CaNiF4 (C2/c)
functional: HSE06
computed band gap: 5.79 eV

NbV₂Ga₄ intermetallic (I4/mmm, No. 139)
functional: r2SCAN
computed band gap: 0.00 eV

CeAgCl5 (C2/c)
functional: HSE06
computed band gap: 2.11 eV

scandium uranium chloride ScUCl₆ (C2/m, No. 12)
functional: r2SCAN+rVV10
computed band gap: 0.75 eV

cesium terbium bismuth telluride Cs₃TbBi₂Te₆ (C2/m, No. 12)
functional: HSE06
remark: 4f levels left out
computed band gap: 2.23 eV

MoKSbO₅ (P2₁/c, No. 14)
functional: HSE06
computed band gap: 4.47 eV

C₁₃H₁₄BN₃O (P1, No. 1)
functional: r2SCAN+rVV10
computed band gap: 4.85 eV

PrGdH2Br4 (P-6m2)
functional: HSE06
remark: 4f levels left out
computed band gap: 4.50 eV

BiMnIn2S6 (P21/m)
functional: HSE06
computed band gap: 1.26 eV

lithium cerium uranium nitride Li₆CeU₂N₆ (P-3, No. 147)
functional: HSE06
computed band gap: 0.44 eV

silver copper plutonium oxide AgCuPu₂O₈ (P-1, No. 2)
functional: r2SCAN+U
computed band gap: 0.25 eV

calcium beryllium phosphide CaBe₂P₂ (P-3m1, No. 164)
functional: HSE06
computed band gap: 1.38 eV